DFT results

formula & space group & case & functional & remark & result \\
\hline
N-for-O substitution in amorphous Ga-Zn oxide with 2 Ga to every 1 Zn & - & O site, pre-defect bonds 1.81/1.88 Å to Ga and 1.99 Å to Zn, E_F = E_C, vs. ½N2 and ½O2 & HISS & a learned potential made the glass; not checked against measurements, and a related check on crystals missed; one site in one model & energy of formation for charge state +1 6.99 eV; energy of formation for charge state -1 3.40 eV \\
low-density amorphous InGaZnO4 (5.53 g/cm³) & - & In atom (with a share of the trapped electrons; neighbours O at 2.22, 2.28, 2.34, 2.40 and 2.43 Å; nearest metal In at 3.03 Å; 2.95 Å from the defect) at interstitial H (charge -1; as a hydroxyl; nearest metals In at 2.6 Å, In at 2.7 Å, In at 2.9 Å, Ga at 3.1 Å and In at 3.3 Å) & LAK ΔSCF on r2SCAN geometries & not checked against measurements; a learned potential made the glass; metals trap two of the electrons, and in HSE06 such forms are almost never as stable as charge +1; without the cell's charged background, about 0.2 eV higher per unit of positive charge & In 3d core-level binding energy shift relative to the In average in the defect-free film -0.37 eV \\
Se-substitutional Pd in freestanding ML 2H-WSe2 & - & - & HSE06 & a charge is only barely stable & stable charge state at midgap Fermi level 0.00 e; highest stable charge state 0.00 e; q_min (stable charge states) -1 e \\
clean NiAl(110) surface & - & surface Ni atom (bonded to 6 Al and 4 Ni, and to Se of the adsorbate; level with the adsorbate-free surface's top heavy atom) beside intact adsorbed H2Se, coverage 1.08 × 10¹⁴ cm⁻² & RPBE ΔSCF on r2SCAN+rVV10 geometries & its lab check passed, but had no case like this; at best metastable, as a reacted form is lower & E_B(Ni 2p3/2) (E_F = 0, calibrated to one experimental line) 852.73 eV; E_B(Ni 2p3/2) − E_B(substrate Ni 2p3/2) -0.14 eV \\
single adatom of Mo on W(110) with one quarter of its top-layer sites taken by Pb & - & - & r2SCAN+rVV10 & not checked against measurements; the adatom is metastable, as it's lower once it enters or rearranges the surface; the added element's arrangement is assumed & lowest-barrier direction's hop activation energy 1.779 eV; E_a for exchange with a surface atom 1.652 eV \\
HCHO(ads) → HCO(ads) + H(ads) on Al-terminated Al3Ti(110) & - & - & RPBE//rev-vdW-DF2 & - & activation barrier relative to the adsorbed reactant 0.90 eV; apparent activation energy relative to the gas-phase reactant 0.08 eV \\
GaN & P63mc & H on N's site at the perfect basal screw dislocation, Burgers vector 1/3⟨11-20⟩, line along ⟨11-20⟩, core structure: shuffle set, in the middle of a six-membered ring, one defect per 12.7 Å of line & HSE06 on r2SCAN geometries & not checked against measurements & lowest-formation-energy charge state in the dislocation core, E_F at midgap 2 e; ground-state charge of the defect in bulk material away from the dislocation, E_F at the middle of the band gap 2 e; Fermi level above the bulk VBM at which the defect at the core changes between charge states +2 and 0 1.81 eV; charge transition level ε(+2/0) in the bulk, relative to the VBM 2.31 eV \\
the gas-phase ligand exchange MoF5 + SiH2Cl2 → MoClF4 + SiH2ClF & - & - & transition-state theory with Eckart tunneling on PW6B95-D3(BJ)//ωB97X-D3(BJ) & not checked against measurements & log10 rate constant (cm3 molecule-1 s-1, 100 °C, high-P limit) -17.0; log10 rate constant (cm3 molecule-1 s-1, 200 °C, high-P limit) -16.6; log10 rate constant (cm3 molecule-1 s-1, 300 °C, high-P limit) -16.3; log10 rate constant (cm3 molecule-1 s-1, 400 °C, high-P limit) -16.1 \\
ferroelectric orthorhombic (Pca2_1) HfO2 with 3.12% uncompensated oxygen vacancies (per O site) & - & epitaxial (001) film, in-plane biaxial strain of +2%, Hf32O62 supercell & LDA & not checked against measurements & mean strain-clamped static permittivity, electronic plus ionic 23.3; out-of-plane static dielectric constant at fixed strain 22.4; orientationally averaged ε_∞ 5.61; κ along the long axis a (static, fixed strain) 21.1; static relative permittivity ε_r along the b axis at constant strain 26.4; κ along the polar axis c (static, fixed strain) 22.4 \\
clean wurtzite ZnO(10-10) surface & - & ligand transfer O* + SiF4 → O-SiF3* + F*, which hands F to a top Zn atom (originally bonded to 3 O), 1.34 nm² supercell & r2SCAN+rVV10 & - & zero-point correction to the adsorption energy before reaction 0.03 eV; zero-point vibrational energy correction to the reaction energy, separated reactants to product 0.01 eV \\
cyclo[C(CCH2)CHCHCHCH] adsorbate on the Ni-terminated δ-Ni2Si(100) facet (axes b < a < c) & - & - & detailed balance with unit sticking on rev-vdW-DF2 & this method missed its lab check on binding energies & log10(k_d/s⁻¹) for desorption at 200 °C -12.3; log10(k_d/s⁻¹) for desorption at 300 °C -6.8; log10(k_d/s⁻¹) for desorption at 400 °C -3.0 \\
β-Ga2O3 & - & C interstitial, charge +4, atom: Ga with 6 O at 1.84 to 2.36 Å, 2.6 Å from the defect & PBEsol ΔSCF on r2SCAN geometries & such values missed their lab check, which had only other elements & ΔE_B(Ga 2p) relative to the same site in the perfect lattice 2.21 eV; Ga 2p XPS chemical shift vs. the mean of all gallium sites in the defect-free crystal 2.14 eV \\
hydroxylated α-Al2O3(0001), with 15.3 bridging OH per nm² & - & band of the bend of OH bonded to two Al (the highest in wavenumber of 3 such; 4 modes per cell) at the reacting site before the step O-H* + O-HfCl3* → (O)2HfCl2* + HCl (earlier: HfCl4 binds at O-H and loses Cl as HCl), 1.4 nm² cell & rev-vdW-DF2 & not checked against measurements & IR intensity per cell from the dynamic dipole normal to the surface 56 km/mol \\
AsGa & - & vacancy–H complex (V_Ga–H_i), net charge 0, S = 1 spin state, roughly Cs-symmetric & HSE06 & the ground state is unsure & sum of As atomic spin populations 1.69 electrons; sum of Ga atomic spin populations 0.27 electrons; sum of H atomic spin populations 0.04 electrons \\
amorphous indium gallium zinc oxide with an atomic ratio of In:Ga:Zn = 1:3:6 & - & O atom (bonded to 1 In, 1 Ga and 2 Zn; 3.26 Å from the defect) at an O vacancy (charge 0; the missing O was bonded to 1 In, 1 Ga and 2 Zn; nearest metals Ga at 1.7 Å, Zn at 1.7 Å, Zn at 1.9 Å, In at 2.8 Å and Ga at 3.5 Å) & LAK on r2SCAN geometries & such values missed their lab check; a learned potential made the glass & ¹⁷O quadrupole coupling constant (C_Q) -2.16 MHz \\
Al2Au & Fm-3m, cubic & decohesion between adjacent (111) planes, fluorite structure, cleaved between atomic layers 1.73 Å apart, both surfaces Al-terminated & r2SCAN & - & energy per unit area to pull the two half-crystals rigidly apart by 1.05 Å 1.475 J m-2; energy per unit area to pull the two half-crystals rigidly apart by 1.4 Å 1.860 J m-2; energy per unit area to pull the two half-crystals rigidly apart by 1.9 Å 2.189 J m-2; energy per unit area to pull the two half-crystals rigidly apart by 2.6 Å 2.398 J m-2; energy per unit area to pull the two half-crystals rigidly apart by 3.6 Å 2.496 J m-2; energy per unit area to pull the two halves far apart without relaxation 2.525 J m-2 \\
Ru(0001) with one fcc-bound H atom per top-layer Ru atom & - & surface Ru atom (bonded to 2 H and 9 Ru, and to F of the adsorbate; level with the adsorbate-free surface's top heavy atom) beside reacted ClF3 (split into ClF2 (on Ru) and F (on Ru)), coverage 0.99 × 10¹⁴ cm⁻² & RPBE ΔSCF on r2SCAN+rVV10 geometries & its lab check passed, but had no case like this; other products may be lower & E_B(Ru 3d5/2) (E_F = 0, calibrated to one experimental line) 280.06 eV; E_B(Ru 3d5/2) − E_B(substrate Ru 3d5/2) 0.06 eV \\
the gas-phase dissociation Al(tBu)Cl2⁻ → Al(tBu)Cl + Cl⁻ & - & - & ωB97M-V//ωB97X-D3(BJ) & not checked against measurements & dissociation energy D_0 2.38 eV \\
pair of neutral Y and Cd atoms in vacuum & - & ΔE = E_pair − ΣE_atom, lowest electronic state identified & scalar-relativistic MP2 & not checked against measurements & E_int at R = 1.6 Å 20.54 eV; E_int at R = 1.8 Å 10.29 eV; E_int at R = 2 Å 5.238 eV; E_int at R = 2.2 Å 2.668 eV; E_int at R = 2.6 Å 0.539 eV; E_int at R = 2.8 Å 0.068 eV \\
pair of neutral Te and Ba atoms in vacuum & - & lowest electronic state found, classical scattering, repulsive part of the potential, Te projectile on a stationary Ba target, lab-frame energy & scalar-relativistic r2SCAN & not checked against measurements & nuclear stopping cross section at 193 eV 628 eV Å²; nuclear stopping cross section at 579 eV 1150 eV Å²; nuclear stopping cross section at 1929 eV 2100 eV Å²; nuclear stopping cross section at 5788 eV 3310 eV Å² \\
dissociative electron attachment to gas-phase Rh(OH) giving Rh⁻ + OH & - & - & PBE0-D3(BJ)//ωB97X-D3(BJ) & not checked against measurements; an atom's spin-orbit lowering may be too small & 0 K thermochemical limit for the reaction 2.00 eV \\
the reaction Hf(NH)Cl3* → HfCl3* + NH* on Hf/N-terminated HfN(100) & - & - & rev-vdW-DF2 & this method missed its lab check; only an estimate, as no saddle converged & activation barrier relative to the adsorbed reactant 2.46 eV \\
gaseous SnF3(OH) & - & name: trifluoro(hydroxo)tin & ωB97X-D3(BJ) & - & charge on the Sn atom from Hirshfeld population analysis (HPA) 0.94 e; Hirshfeld charge per F atom -0.26 e; total Hirshfeld charge on the hydroxido ligand -0.15 e \\
(2×2) phase of fcc-site O on Ir(111) at 1/4 ML coverage & - & intact adsorbed SiCl4, coverage 0.98 × 10¹⁴ cm⁻² & r2SCAN on r2SCAN+rVV10 geometries & at best metastable, as a reacted form is lower & electron work function (EWF) with adsorbate 5.20 eV \\